Simulation summary

According to HSE, BaAgP in P-6m2 has a calculated E_g (direct) of 1.43 eV and a calculated band gap including spin-orbit coupling of 0.65 eV.